Computed values

Formula, Space group, Case, Functional, "ZT_max (n-type, T = 600 K, κph scaled from 300 K)"
In3AsSe3, Cm, -, "derived from AMSET without the carriers' screening of phonons (r2SCAN's bands fitted to HSE06's, with spin-orbit coupling), and from the phonons' Boltzmann equation (r2SCAN+rVV10)", 0.201
ordered Mg0.5Cd0.5Se, Pna21, "temperature: 600, bands: hse06, carriers: electrons, doping: 19", "derived from AMSET without the carriers' screening of phonons (r2SCAN's bands fitted to HSE06's, with spin-orbit coupling), and from the phonons' Boltzmann equation (r2SCAN+rVV10)", 0.095
Li3P, P63/mmc, -, "derived from AMSET without the carriers' screening of phonons (r2SCAN's bands fitted to HSE06's, with spin-orbit coupling), and from the phonons' Boltzmann equation (r2SCAN+rVV10)", 0.2036
ZnIn2GeN4, I-42m, -, "derived from AMSET without the carriers' screening of phonons (r2SCAN's bands fitted to HSE06's, with spin-orbit coupling), and from the phonons' Boltzmann equation (r2SCAN)", 0.0148